formula & system & functional & remark & result \\
\hline
Si₂Ge≡Ge• centre near the SiO2/relaxed Si0.5Ge0.5(001) interface & 0.5 Å into the Si0.5Ge0.5 from interface 2, total charge 0, reaction: Ge• + H2 → Ge-H + H & r2SCAN+rVV10 & one path at one site in one model; the released atom ends up bonded, not free; the reactants have a lower arrangement; the same calculation in HSE06 missed its lab check & forward barrier 0.22 eV; reaction energy (final less initial state) -0.70 eV \\
near-interface oxygen vacancy in a-Al2O3/a-In3GaZn2O8 & 2.6 Å into the amorphous In3GaZn2O8 from interface 1, total charge 0, reaction: the O vacancy + H2 → 2 H on its cations & r2SCAN+rVV10 & one path at one site in one model; the reactants have a lower arrangement; not checked against measurements & forward barrier 0.15 eV; reaction energy (final less initial state) -0.74 eV \\
a Si dangling bond (backed by three C) near the interface of nitrided SiO2 on the polar faces of 4H-SiC & 0.7 Å into the 4H-SiC from interface 1, the Si face, (0001), of 4H-SiC against nitrided SiO2, total charge 0, reaction: Si• + H2O → Si-OH + H & RPBE & one path at one site in one model; the bonds that change differ from those named; not checked against measurements & forward barrier 0.82 eV; reverse barrier 0.50 eV; reaction energy (final less initial state) 0.32 eV \\
a Si dangling bond (backed by two N and one O) near the interface of Si4O5N2 on Si(001) & 1.9 Å into the amorphous Si4O5N2 from interface 1, total charge 0, reaction: Si• + H2O → Si-OH + H & LC-ωPBE & one path at one site in one model; an end point may not be fully relaxed; more than one step, with one saddle converged; the path dips below its start; not checked against measurements & forward barrier 0.85 eV \\
an As dangling bond (backed by one Al, one Ga and one In) near the interface of Al2O3 on As-terminated In0.5Ga0.5As(001) & 1.0 Å into the In0.5Ga0.5As from interface 2, the lower As-terminated (001) face of In0.5Ga0.5As against Al2O3, total charge 0, reaction: As-H + HF → As-F + H2 & r2SCAN meta-GGA & one path at one site in one model; an end point may not be fully relaxed; more than one step, with one saddle converged; the path dips below its start; not checked against measurements & forward barrier 0.98 eV \\
N dangling bond bonded to two Si, close to the interface of Si3N4 on (001) Si & 0.1 Å into the amorphous Si3N4 from interface 1, total charge +1, reaction: N-H → bare N + H in a nearby bond & r2SCAN meta-GGA & one path at one site in one model; a carrier stays in the bands, so the reacting atoms have another charge; not checked against measurements & forward barrier 2.36 eV; reverse barrier 0.72 eV; reaction energy (final less initial state) 1.64 eV \\
near-interface oxygen vacancy in a-HfO2/a-In3GaZn2O8 & 1.2 Å into the amorphous In3GaZn2O8 from interface 1, total charge +1, reaction: H in the O vacancy → the vacancy + H on a nearby anion & r2SCAN meta-GGA & one path at one site in one model; not checked against measurements & forward barrier 0.84 eV \\
Si dangling bond (two Si and one O back bonds) near the interface of HfO2 on Si(001) with a SiO2 interlayer & 0.6 Å into the Si from interface 1, the upper (001) face of Si against SiO2, total charge 0, reaction: Si• + HF → Si-F + H & r2SCAN meta-GGA & one path at one site in one model; the released atom ends up bonded, not free; not checked against measurements & forward barrier 1.73 eV; reverse barrier 1.72 eV; reaction energy (final less initial state) 0.01 eV \\
a Si dangling bond (backed by two Ge and one O) near the interface of HfO2/SiO2 on Si0.75Ge0.25(001) strained to Si & 0.4 Å into the Si0.75Ge0.25 from interface 4, the lower (001) face of Si0.75Ge0.25 against SiO2, total charge 0, reaction: Si-H → H in one of that atom's back bonds & HSE06 hybrid DFT & one path at one site in one model; this method missed its lab check & forward barrier 1.98 eV; reverse barrier 0.14 eV; reaction energy (final less initial state) 1.83 eV \\
regular Si-O bond near the interface of SiO2 on Si0.75Ge0.25(001) strained to Si & 0.6 Å into the Si0.75Ge0.25 from interface 1, total charge 0, reaction: Si-O + H2 → Si-H + H-O & HISS & one path at one site in one model; the reactants have a lower arrangement; not checked against measurements & forward barrier 2.44 eV; reaction energy (final less initial state) 1.64 eV \\
N dangling bond bonded to two Si and one Ga, close to the interface of Si3N4 on polar GaN faces & 1.4 Å into the amorphous Si3N4 from interface 1, the Ga face, (0001), of GaN against Si3N4, total charge +1, reaction: N-H + H on an anion → bare N + H2 & HSE06 hybrid DFT & one path at one site in one model; a lower spin state wasn't relaxed; not checked against measurements & forward barrier 5.15 eV; reverse barrier 0.23 eV; reaction energy (final less initial state) 4.92 eV \\
Si(001)/SiO2 interface, model 3 & Si dangling bond (backed by three Si, a model of the Pb1 centre) near the interface, 1.0 Å into the Si from interface 1, total charge 0, reaction: Si• + H2 → Si-H + H & r2SCAN+rVV10 & one path at one site in one model; the same calculation in HSE06 missed its lab check & forward barrier 1.22 eV; reverse barrier 0.08 eV; reaction energy (final less initial state) 1.14 eV \\